{"formula": "ruthenium (0001) surface with an ordered (2×2) oxygen adlayer in hcp hollows at 1/4 monolayer coverage", "case": "bis(ethylcyclopentadienyl)ruthenium adsorbed on a full inhibitor layer of (dimethylamino)trimethylsilane (bound by SiMe3(NMe2) → SiC3H9* + C2H6N*; 1.1 per nm²), 1.76 nm² surface unit cell", "xc": "optB88-vdW//r2SCAN+rVV10", "remark": "not checked against measurements", "molecular adsorption energy, E(surface + molecule) − E(surface) − E(molecule) [eV]": -1.17}
{"formula": "amorphous SiO2 with 4.1 OH/nm²", "case": "dicarbonyl(methylcyclopentadienyl)(nitrosyl)molybdenum adsorbed on a full inhibitor layer of (dimethylamino)trimethylsilane (bound by SiMe3(NMe2) + H* → SiC3H9* + C2H7N; 2.8 per nm²), 1.45 nm² surface unit cell", "xc": "r2SCAN+rVV10", "remark": "not checked against measurements; one patch of a glass that a learned potential made; the slab has a lower form", "molecular adsorption energy, E(surface + molecule) − E(surface) − E(molecule) [eV]": -0.57}
{"formula": "amorphous HfO2 slab with a coverage of 6.7 OH nm⁻², holding the O-Ru(PhEt)(Et-chd·H)* complex from addition of Ru(PhEt)(Et-chd) to O-H*", "case": "H2 adsorbed, 1.19 nm² surface unit cell", "xc": "rev-vdW-DF2//r2SCAN+rVV10", "remark": "not checked against measurements; one patch of a glass that a learned potential made; the precursor's own reaction is doubtful", "molecular adsorption energy, E(surface + molecule) − E(surface) − E(molecule) [eV]": -0.15}
{"formula": "clean W(110)", "case": "tricarbonyl(cycloheptatriene)molybdenum adsorbed on a full inhibitor layer of butanal (bound by butanal → C4H7O* + ½ H2; 4.0 per nm²), less one molecule per cell,, 1.48 nm² surface unit cell", "xc": "optB88-vdW//r2SCAN+rVV10", "remark": "not checked against measurements; the adsorbed molecule has taken so much charge that it has all but reacted; the inhibitors move aside, over an unknown barrier", "molecular adsorption energy, E(surface + molecule) − E(surface) − E(molecule) [eV]": -2.51}
{"formula": "pristine TiN(100)", "case": "SiH3(NSi2H6) adsorbed on a full inhibitor layer of aniline (bound by aniline → C6H6N* + ½ H2; 4.5 per nm²), 1.78 nm² surface unit cell", "xc": "rev-vdW-DF2//r2SCAN+rVV10", "remark": "not checked against measurements; its electronic state is in doubt", "molecular adsorption energy, E(surface + molecule) − E(surface) − E(molecule) [eV]": -0.31}
{"formula": "Mo(110)-(2×1)-O (0.5 ML, threefold hollow sites)", "case": "HfCl4 adsorbed on a full inhibitor layer of (dimethylamino)trimethylsilane (bound by SiMe3(NMe2) → SiC3H9* + C2H6N*; 1.1 per nm²), 1.82 nm² surface unit cell", "xc": "r2SCAN+rVV10", "remark": "not checked against measurements", "molecular adsorption energy, E(surface + molecule) − E(surface) − E(molecule) [eV]": -1.40}
{"formula": "hydroxylated monoclinic ZrO2(-111), with 4.5 bridging OH per nm², carrying the product of O-H* + Ru(cymene)(chd) → O-Ru(cymene)(chd·H)*", "case": "H2 adsorbed, 1.33 nm² surface unit cell", "xc": "optB88-vdW//r2SCAN+rVV10", "remark": "not checked against measurements", "molecular adsorption energy, E(surface + molecule) − E(surface) − E(molecule) [eV]": -0.12}
{"formula": "clean Cu(111)", "case": "TiBr4 adsorbed on a full inhibitor layer of aniline (bound by aniline → C6H6N* + ½ H2; 5.4 per nm²), 1.48 nm² surface unit cell", "xc": "rev-vdW-DF2//r2SCAN+rVV10", "remark": "not checked against measurements", "molecular adsorption energy, E(surface + molecule) − E(surface) − E(molecule) [eV]": -0.39}
{"formula": "amorphous Al2O3 with 7.2 OH per nm²", "case": "GaCl3 adsorbed on a full inhibitor layer of aniline (bound by aniline + OH* → C6H6N* + H2O; 4.5 per nm²), less one molecule per cell,, 1.11 nm² cell", "xc": "r2SCAN+rVV10", "remark": "not checked against measurements; it binds more strongly between the inhibitors; one patch of a glass that a learned potential made; the slab has a lower form", "molecular adsorption energy, E(surface + molecule) − E(surface) − E(molecule) [eV]": -1.27}